DFT results

Task: estimate the HSEsol result for the (001) surface of orthorhombic perovskite ZnGeO₃ (10.0 Å thick).
Answer: computed band gap 3.09 eV

Q: What does LDA give for the (110) surface of Ru₂AlSi (ruthenium aluminum silicide) (P4/mmm) (8.3 Å thick)?
A: The computed band gap is 0.00 eV.

Task: estimate the HSE06 result for niobium incorporated on the hafnium sublattice (Nb_{Hf}) in ordered Hf₀.₅Ti₁.₅Al (P3̄m1) (1 in every 6 substituted) (remark: doubtful: it includes the strain energy of another functional's geometry).
Answer: substitution energy -0.09 eV

Q: What does vdW-DF-C09 give for a neutral tungsten monovacancy (V_{W}) (next to 6 Mo and 2 W) in ordered NbW₂.₅Mo₂.₅ (C2/m) (36-atom cell, μi = μi(pure element)) (remark: doubtful: it includes the strain energy of another functional's geometry)?
A: The formation energy is 4.38 eV.

Q: What does HSE06 give for tin incorporated on the gallium sublattice (Sn_{Ga}) in GaIn₂P₂As (I4̄m2) (1 in every 5 substituted)?
A: The substitution energy is 1.64 eV.

Q: What does r²SCAN give for the neutral potassium self-interstitial (Kᵢ) in KInW₂O₈ (potassium indium tungsten oxide) (P3̄m1) (supercell of 36 atoms)?
A: The net spin moment of the cell is 1 μB and the largest spin moment on one atom is 0.060 μB.

Q: What does HISS+SOC give for the (110) surface of CdSiN₂ (I4̄2d) (16.9 Å thick) (remark: doubtful: it includes the strain energy of another functional's geometry)?
A: The surface energy is 2.05 J/m2.

Q: What does HSE06 give for the (101) surface of ordered NbW₀.₈Mo₀.₂ (P4/mmm) (12.6 Å thick)?
A: The computed band gap is 0.00 eV.

Q: What does GGA-PBEsol give for a neutral chromium monovacancy (V_{Cr}) in Zr₂Ti₂CrN₅ (zirconium titanium chromium nitride) (I4/mmm) (50-atom cell, μi = μi(pure element))?
A: The formation energy is -0.24 eV.

Task: estimate the HSE06 result for arsenic incorporated on the selenium sublattice (As_{Se}) (next to 2 Hg and 2 Zn) in ordered Cd₀.₂Hg₀.₄Zn₀.₄Se (F222) (1 in every 15 substituted) (remark: doubtful: it includes the strain energy of another functional's geometry).
Answer: substitution energy 1.98 eV

Q: What does r²SCAN give for neutral gallium on the indium site (Ga_{In}) (site 1 of 2) in ScIn₂GaO₆ (scandium indium gallium oxide) (Cm) (30-atom cell, μi = μi(pure element))?
A: The formation energy is -0.72 eV.

Q: What does GGA-PBEsol give for a neutral P vacancy (site 1 of 3) in InAl5P3Sb3 (P3m1) (48-atom cell)?
A: The computed gap between filled and empty levels is 0.000 eV.